Mg2SnS3 (Immm)
functional: DFT-r2SCAN
a-axis lattice constant: 3.794 Å
unit-cell edge length b: 5.535 Å
lattice constant c: 11.57 Å

(0001)-oriented α-Ga2O3 surface (R-3c), 13.5 Å slab
functional: HSE06@PBE
theoretical lowest direct bandgap: 4.557 eV
experiment: bulk Ga2O3 (α (corundum), R-3c): smallest direct gap = 5.3 eV

Mg3AlCd3 (Cm)
functional: PET-OMat-S (machine-learned potential)
bulk modulus B0: 41 GPa

HfTa4C5 (C2/m)
functional: PET-OMAD-S (machine-learned potential)
atomic volume: 11.2 Å³/atom

Cs3La3Si2I4 (Cc)
functional: PET-OMat-S (machine-learned potential)
heat of formation: -0.93 eV/atom

SnGe2SiO8 (Cmm2), neutral O vacancy defect (next to 1 Ge, 1 O, 1 Si and 1 Sn), pure-element reservoirs, 24-atom supercell
functional: DFT (LDA)
remark: doubtful: it includes the strain energy of another functional's geometry
energy of formation: 4.14 eV

(110)-oriented tetragonal AgGaS2 surface, 5.9 Å slab
functional: DFT-PBE
valence band maximum below the vacuum level: 5.97 eV

β-Sn3N4 (P63/m)
functional: DFT-PBE
theoretical energy gap between occupied and unoccupied states: 0.184 eV

YBiTe3 (R3m)
functional: DFT-PBE
theoretical energy band gap: 0.82 eV

ScSb3Se2Te4, substitutional Ti on the Sb site (site 2 of 3) in a sheet, 1 out of 6
functional: WC
net magnetic moment of the simulation cell (spin only): 0.994 μ_B
largest atomic spin magnetic moment: 0.619 μ_B

Cs3K2Cl5 (P4/mmm)
functional: DFT-PBE
atomic volume: 33.5 Å³/atom

ZrTiSi4 (Pmmn), (010) surface, 3.6 Å film
functional: DFT-PBEsol
remark: doubtful: it includes the strain energy of another functional's geometry
surface energy: 1.85 J/m²

Si5C4Ge (I-4), neutral Ge antisite on the Si site (4-fold site), pure-element reservoirs, 40-atom supercell
functional: DFT-PBE
energy of formation: 1.06 eV

TaMoN (P4/nmm), substitutional P on the N site, 1 out of 8
functional: DFT-r2SCAN
a-axis lattice constant: 3.130 Å
lattice constant c: 7.894 Å
mean distance between the dopant and its 6 nearest neighbours: 2.380 Å
lattice volume change on a per-atom basis: 4.019 %

(010)-oriented In3GaAs2Sb2 surface (Cm), 11.0 Å slab
functional: DFT-PBEsol
valence band maximum below the vacuum level: 4.70 eV

Na2TaNbO6 (R3)
functional: RPBE
theoretical energy band gap: 2.75 eV

(100)-oriented AlBP2 surface (C2/m), 11.7 Å slab
functional: PET-MAD-S 1.6 (machine-learned potential)
surface energy: 0.71 J/m²

MnB2 (P6/mmm), neutral H interstitial, 24-atom cell
functional: DFT-PBEsol
largest atomic shift in the host crystal: 0.076 Å

SnSi3 (Pmma), neutral Sn vacancy defect, simulation box of 32 atoms
functional: DFT-PBE
remark: doubtful
density of electronic states g(E) within roughly 0.4 eV on either side of the Fermi level: 0.153 states/eV per atom

Ag2LiCl2Br (P3m1)
functional: DFT-PBEsol
heat of formation: -0.85 eV/atom

IrPt3Si4 (Pm)
functional: PET-OMAD-S (machine-learned potential)
heat of formation: -0.76 eV/atom

HfZrO4 (Pmmn), (010) surface, 3.6 Å film
functional: DFT-PBEsol
electron affinity: 2.51 eV

(100)-oriented MnAs surface (Pnma), 8.1 Å slab
functional: PET-OMat-S (machine-learned potential)
surface energy: 1.59 J/m²

Ga3PAs2 (P3m1), Se substituting for P, under +0.5% of biaxial strain in the (0001) plane ({111} on the underlying cubic axes), 1 in 4
functional: DFT-PBE
remark: doubtful
ΔE_sub: 0.34 eV

(11-20)-oriented HgZnSe2 surface (R3m), 4.1 Å slab
functional: DFT-r2SCAN
theoretical lowest direct bandgap: 1.978 eV

RuCu (R-3m)
functional: AM05
density of electronic states g(E) within roughly 0.4 eV on either side of the Fermi level: 1.060 states/eV per atom

(110)-oriented AgSn2 surface (I4/mmm), 6.8 Å slab
functional: DFT-PBE
remark: doubtful
density of electronic states g(E) within roughly 0.2 eV on either side of the Fermi level: 0.734 states/eV per atom

orthorhombic GeSe, two-dimensional crystal, 3 layers thick
functional: rev-vdW-DF2
mean nearest-neighbor separation: 2.569 Å
out-of-plane distance between the outermost atoms: 13.67 Å
mean interlayer d-spacing: 5.523 Å

B1 ZnO
functional: HSE06@PBE
theoretical energy band gap: 2.48 eV
experiment: ZnO (phase not stated): band gap = 3.2 eV (probably optical gap)

CuAl2 (I4/mmm), substitutional Ni on the Cu site, 1 out of 9
functional: MACE-MPA-0 (machine-learned potential)
remark: doubtful: it includes the strain energy of another functional's geometry
ΔE_sub: -0.88 eV

W2Se3Te (P3m1)
functional: RPBE
theoretical largest energy gap near the Fermi level: 0.773 eV
theoretical energy gap between occupied and unoccupied states: 0.773 eV

MnC2O6 (P21/c)
functional: PBE+D3(BJ)
a-axis lattice constant: 4.849 Å
unit-cell edge length b: 6.781 Å
lattice constant c: 7.765 Å
density ρ: 2.301 g/cm^3
mean nearest-neighbor separation: 1.360 Å
angle β between the conventional lattice vectors a and c: 98.58 degrees